At the PET-OMat-S (machine-learned potential) level, LaRhNi in Imma (remark: without LO-TO splitting) shows a highest optical phonon frequency at Γ of 229 cm⁻¹.